First-principles data

We ran transition-state theory on r2SCAN+rVV10 (no better than guessing on published processes) on the initial uptake of bis(cyclopentadienyl)ruthenium after the inhibitor (dimethylamino)trimethylsilane (100 Pa; a layer with a one-molecule gap in each cell wherever it stays) on bare TiN(100) versus amorphous SiO2 with 4.1 OH per nm² (p_precursor = 10 Pa) (remark: this method missed its lab check on sticking probabilities; first steps on ideal surfaces, not a film's selectivity; one patch of a glass that a learned potential made; the limits are for a further step that takes 1 s or no time; the slab has a lower form; this approach missed its lab check on selectivity; uptake on SiO2 may be too high; uptake on TiN(100) may be too high) and found that its lower-bound log₁₀ uptake-rate ratio, TiN(100)/SiO2, at 150 °C is 11.9, its lower-bound log₁₀ uptake-rate ratio, TiN(100)/SiO2, at 250 °C is 9.6, its upper limit of log10 of the uptake rate on TiN(100) over that on SiO2 at 150 °C is 17.9 and its upper limit of log10 of the uptake rate on TiN(100) over that on SiO2 at 250 °C is 14.5.